Simulation summary

formula, system, functional, remark, result
gaseous Sb(CF3)3, name: tris(trifluoromethyl)antimony, G0W0@ωB97X-D3(BJ)//ωB97X-D3(BJ), not checked against measurements, "E_B of occupied level 14 (numbered from the HOMO, degenerate levels grouped) 40.9 eV"
gaseous GaCl3(SMe2), name: trichloro(dimethyl sulfide)gallium, G0W0@ωB97X-D3(BJ)//ωB97X-D3(BJ), not checked against measurements, "E_B of occupied level 14 (numbered from the HOMO, degenerate levels grouped) 24.1 eV; E_B of occupied level 15 (numbered from the HOMO, degenerate levels grouped) 24.2 eV; E_B of occupied level 16 (numbered from the HOMO, degenerate levels grouped) 24.7 eV; E_B of occupied level 17 (numbered from the HOMO, degenerate levels grouped) 26.9 eV; E_B of occupied level 18 (numbered from the HOMO, degenerate levels grouped) 27.1 eV; E_B of occupied level 19 (numbered from the HOMO, degenerate levels grouped) 27.1 eV"
gaseous ZnCl(acac), name: (acetylacetonato)chlorozinc, G0W0@ωB97X-D3(BJ)//ωB97X-D3(BJ), not checked against measurements, "E_B of occupied level 14 (numbered from the HOMO, degenerate levels grouped) 15.8 eV; E_B of occupied level 15 (numbered from the HOMO, degenerate levels grouped) 16.1 eV; E_B of occupied level 16 (numbered from the HOMO, degenerate levels grouped) 16.6 eV; E_B of occupied level 17 (numbered from the HOMO, degenerate levels grouped) 17.0 eV; E_B of occupied level 18 (numbered from the HOMO, degenerate levels grouped) 17.4 eV; E_B of occupied level 19 (numbered from the HOMO, degenerate levels grouped) 17.4 eV"
gaseous SnH2(thf), name: dihydrido(tetrahydrofuran)tin, G0W0@ωB97X-D3(BJ)//ωB97X-D3(BJ), not checked against measurements, "E_B of occupied level 14 (numbered from the HOMO, degenerate levels grouped) 20.8 eV; E_B of occupied level 15 (numbered from the HOMO, degenerate levels grouped) 24.5 eV; E_B of occupied level 16 (numbered from the HOMO, degenerate levels grouped) 25.6 eV; E_B of occupied level 17 (numbered from the HOMO, degenerate levels grouped) 32.9 eV"
gaseous Te(OiPr)2, name: diisopropoxotellurium, G0W0@ωB97X-D3(BJ)//ωB97X-D3(BJ), not checked against measurements, "E_B of occupied level 14 (numbered from the HOMO, degenerate levels grouped) 22.5 eV; E_B of occupied level 15 (numbered from the HOMO, degenerate levels grouped) 24.6 eV; E_B of occupied level 16 (numbered from the HOMO, degenerate levels grouped) 30.5 eV"
gaseous Mg(NHMe)(NEtMe), name: (ethylmethylamido)(methylamido)magnesium, G0W0@ωB97X-D3(BJ)//ωB97X-D3(BJ), not checked against measurements, "E_B of occupied level 14 (numbered from the HOMO, degenerate levels grouped) 21.2 eV; E_B of occupied level 15 (numbered from the HOMO, degenerate levels grouped) 24.0 eV; E_B of occupied level 16 (numbered from the HOMO, degenerate levels grouped) 25.8 eV; E_B of occupied level 17 (numbered from the HOMO, degenerate levels grouped) 26.7 eV"
gaseous PCl2(OEt), name: dichloro(ethoxy)phosphine, G0W0@ωB97X-D3(BJ)//ωB97X-D3(BJ), not checked against measurements, "E_B of occupied level 14 (numbered from the HOMO, degenerate levels grouped) 21.6 eV; E_B of occupied level 15 (numbered from the HOMO, degenerate levels grouped) 25.0 eV; E_B of occupied level 16 (numbered from the HOMO, degenerate levels grouped) 25.1 eV; E_B of occupied level 17 (numbered from the HOMO, degenerate levels grouped) 26.3 eV; E_B of occupied level 18 (numbered from the HOMO, degenerate levels grouped) 32.7 eV"